DFT results

formula; symmetry; functional; calculated electronic band gap [eV]; experiment
magnesium orthovanadate; R-3m; optB86b-vdW; 3.15; Mg3V2O8 (Cmce): optical gap = 3.85 eV (fundamental absorption boundary, optical absorption)